Computed values

the gas-phase ion-pair formation e⁻ + Hf(NMe2)2(OMe) → Hf(NMe2)(OMe)⁺ + NMe2⁻ + e⁻ / B2GP-PLYP-D3(BJ)//ωB97X-D3(BJ) (remark: not checked against measurements) / thermodynamic threshold (T = 0 K): 9.14 eV
HfCl4 adsorbed on an amorphous SiO2 surface carrying 4.1 F per nm², 0.69 intact molecules per nm² / HSE06-D3//r²SCAN+rVV10 (remark: not checked against measurements; one small patch, and a learned potential made the glass; the surface is metastable, as it has a lower form) / adsorption energy (negative if bound): -0.75 eV
clean Si(111)-2×2 with adatoms, band of the wag of SiH2 bonded to two Si (one mode per cell) at the reacting site after the step Si2H6(g) → Si2H5* + H* (at an adatom and the nearest rest atom (bare Si and bare Si)), lateral cell size 1.5 nm² / r²SCAN+rVV10 (remark: not checked against measurements; this method's intensities are noisy on Si and Ge, and weak ones by twofold or more; the product may have lower forms) / infrared band strength per cell for out-of-plane polarisation: 36 km/mol
amorphous phase of InGaZnO4 (3 K/ps quench), O atom (bonded to 2 In and 1 Ga; 2.92 Å from the defect) at interstitial H (charge -1; as H on metal; nearest metals Ga at 1.6 Å, Zn at 2.0 Å, Ga at 2.7 Å, Ga at 2.8 Å and Zn at 3.0 Å) / DFT (r2SCAN) (remark: such values missed their lab check; a learned potential made the glass; usually not the lowest form at this charge) / C_Q(¹⁷O): 5.28 MHz / electric field gradient asymmetry parameter: 0.32
ZrCl4 adsorbate on hydroxylated hexagonal wurtzite ZnO(10-10) with surface densities of 3.0 nm⁻² terminal OH, 3.0 nm⁻² bridging OH and 3.0 nm⁻² H2O, 0.75 intact molecules per nm² / r²SCAN+rVV10 (remark: a bond of the surface opens) / surface deformation energy: 1.08 eV / adsorbate contribution to the deformation energy: 1.16 eV / interaction term of the adsorption energy, with adsorbate and surface in their deformed geometries: -4.57 eV / change in nonlocal dispersion energy on adsorption: -0.49 eV / change in vibrational zero-point energy (ZPE) due to adsorption: 0.02 eV / harmonic wavenumber of the highest-frequency adsorbate mode: 374 cm-1
substrate-free HfO2 film 7 cation layers thick, cut parallel to the (001) plane of the tetragonal P42/nmc crystal, Miller indices referred to a 3.6 × 3.6 × 5.2 Å cell, clean surface / r²SCAN+rVV10 (remark: not checked against measurements) / effective CN in cation plane 1, numbered from the surface inward and averaged over both faces: 4.6 / effective CN in cation plane 2, numbered from the surface inward and averaged over both faces: 5.9 / effective CN in cation plane 3, numbered from the surface inward and averaged over both faces: 6.4 / effective CN in cation plane 4, numbered from the surface inward and averaged over both faces: 6.5
transition state in the aqueous cleavage of the Si-O bond of Si(CH3)3-OSi(OH)3 (a cluster model of a silylated oxide or low-k film) by water (helped by NH4⁺), 3 further explicit waters, etchant at 1 mol/L, direct path with no adduct; at this point: Si-O forms, Si-O breaks and 2 H transfers / B3LYP-D4/C-PCM / Si–O distance to the leaving group: 2.396 Å / absolute value of the imaginary frequency: 100 cm-1 / d(Si–O) of the forming bond: 1.896 Å / angle of the bond being formed to the leaving-group bond: 174 deg
clean monoclinic ZrO2(-111) slab, surface O atom (bonded to H and 2 Zr; 0.1 Å above the adsorbate-free surface's top heavy atom) beside reacted HBr (split into Br (on Zr) and H (on O)), at a coverage of 0.75/nm² / HSE06 ΔSCF on r²SCAN+rVV10 geometries (remark: its lab check passed, but had no case like this; other products may be lower) / O 1s binding energy (referenced to the vacuum level of the adsorbate-free surface, calibrated to one measured line): 536.67 eV / ΔE_B(O 1s) relative to the substrate line: 1.49 eV
single Cu adatom on the Co(0001) surface alloy with 25 at.% Ag in the outermost layer / RPBE (remark: the added element's arrangement is assumed) / shortest distance to an Co atom at the transition state of the lowest-barrier hop: 2.29 Å / saddle-point height over the outermost atom of the clean surface, lowest-energy hopping path: 1.36 Å / q_Bader at the saddle point of the easiest hop: 0.05 e / magnitude of the adatom's Hirshfeld magnetic moment (spin only) at the easiest hop's transition state: 0.03 Bohr magnetons
zinc-blende ZnS [No. 216], vacancy–H complex (V_S–H_i), lowest-energy configuration for each charge state / DFT (r2SCAN) (remark: the pair may not be bound; not checked against measurements) / relaxation volume of the defect with charge +3, electron chemical potential at the VBM: 36.9 Å³ / relaxation volume (charge state +3, electron reservoir at the CBM): 65.0 Å³ / minimum dE_f/dε over defect orientations for biaxial tensile strain in the (001) plane, q = +3, E_F at the VBM: -154 meV/% / (dE_f/dε_∥)_max over orientations, (001) biaxial strain, tension positive, q = +3, E_F = E_VBM: -130 meV/% / strain derivative of the defect formation energy for uniaxial stress along [110] (tensile strain positive), charge state +3, E_F at the VBM, minimum over defect orientations: -83 meV/% / formation energy change per unit tensile strain under [110] uniaxial stress, highest value over orientations, q = +3, E_F at the valence band maximum: -60 meV/%
polar Pca2₁ HfO2 with cation-site fractions of 6.25% Al and 6.25% Nb, (001) film, biaxial strain ε = -2%, one quasi-random cation arrangement in a Hf28Al2Nb2O64 cell / r²SCAN+rVV10 / ρ: 10.208 g cm⁻³ / ω_eff of the polar phonons: 329 cm-1
the gas-phase dissociative electron attachment e⁻ + MoBr4 → MoBr3⁻ + Br / CCSD(T)//ωB97X-D3(BJ) (remark: not checked against measurements; a large triples correction) / thermodynamic threshold (T = 0 K): 0.07 eV